DFT results

| Compound | System | Functional | Remark | Static relative permittivity along the a axis | b-axis static k value | Static εr along c |
|---|---|---|---|---|---|---|
| Ruddlesden-Popper Sr5Zr4O13 | stress-free, space group Cmc21, the ideal Ruddlesden-Popper cell's axes a ≤ b, single domain at 0 K and fixed strain | r2SCAN+rVV10 with PBEsol's Born charges and ε∞ | not checked against measurements | 32.0 | 32.0 | 23.2 |
| layered Ruddlesden-Popper perovskite Ba4Ti3O10 | stress-free, space group Fmm2, the ideal Ruddlesden-Popper cell's axes a ≤ b, single domain at 0 K and fixed strain | r2SCAN+rVV10 with PBEsol's Born charges and ε∞ | this method missed its lab check; functionals disagree over twofold along one direction; the cell is polar, so this may be a frozen ferroelectric's response | 48.8 | 48.8 | 37.9 |